Simulation summary

compound  system  method  remark  result
clean W(110)  one impact of a neutral 5 eV Cl atom, perpendicular impact, aimed 0.87 Å laterally from a surface W atom at the very top and 0.84 Å from a deeper W atom 2.1 Å beneath the top, 0 K slab  r2SCAN molecular dynamics  the total energy wasn't well conserved; one trajectory, not a mean  kinetic energy of the atoms that stay (at the run's end, after 704 fs) 1.62 eV; gain in potential energy (at the run's end, after 704 fs) 0.43 eV; energy carried off by the damping that stands for the surrounding solid (at the run's end, after 704 fs) 2.73 eV
Si₃N₄(0001) (β phase, NH₂ coverage: 6.0 nm⁻², NH coverage: 6.0 nm⁻²)  one impact of a neutral 25 eV Ar atom, incident along the normal, on a line that passes 1.55 Å from H 0.1 Å above the top and 0.40 Å from H 0.8 Å below the top, slab at 0 K  r2SCAN molecular dynamics  one trajectory, not a mean  kinetic energy of the atoms that stay (at the run's end, after 256 fs) 4.69 eV; gain in potential energy (at the run's end, after 256 fs) 5.06 eV; energy carried off by the damping that stands for the surrounding solid (at the run's end, after 256 fs) 10.93 eV